Computed values

orthorhombic AgPdSc in Cmcm, No. 63, (010) surface, film thickness 13.7 Å / r2SCAN+SOC / density of states within about 0.2 eV of the Fermi energy 0.668 states/eV per atom
MnNiSe2 in P-3m1, (10-10) surface, 6.3 Å film / BLYP (remark: doubtful) / density of states within about 0.2 eV of the Fermi energy 0.556 states/eV per atom / spin polarization around the Fermi energy 40.14 % / largest atomic spin magnetic moment 4.074 μ_B